DFT results

1. CdMg3Se4 (space group No. 215), antimony on the selenium site, 1 in 16: r2SCAN meta-GGA substitution energy 3.39 eV